Calculated properties

Compound  Symmetry  Case  Method  Electron work function [eV]
A15 Nb3Pt  Pm-3n  (310) surface  r²SCAN  4.0
orthorhombic CoGeIn(101)  Pnma, no. 62  -  r²SCAN  4.2
tetragonal NiRe(100)  P4/mmm, no. 123  -  r²SCAN  4.8
FeCuAl  P4/nmm  (103) surface  r²SCAN  4.8
tetragonal NbO4Sr2(101)  I4/mmm, no. 139  -  r²SCAN  2.5
LaAl  Cmcm  (310) surface  r²SCAN  3.3
rhombohedral Ga2Li6Mg(01-12)  R-3m, no. 166  -  r²SCAN  3.3
tetragonal Ag2Ge2Sr(103)  I4/mmm, no. 139  -  r²SCAN  3.8
Ti5Pd4P4  I4/m  (100) surface  r²SCAN  4.3
C14 Fe2W(11-20)  -  -  r²SCAN  4.2
orthorhombic CuKSe2(021)  Pmmm, no. 47  -  r²SCAN+rVV10  3.6
Ti2TaGe2  P4/mbm  (221) surface  r²SCAN  4.2
SrCoN  P42/mmc  (001) surface  r²SCAN  1.9
tetragonal Co3ScTi2(213)  P4/mmm, no. 123  -  r²SCAN  3.5
trigonal Al3Mn4V2(02-23)  P-3m1, no. 164  -  r²SCAN  3.8
hexagonal BCo6Si2(10-10)  P-62m, no. 189  -  r²SCAN  4.8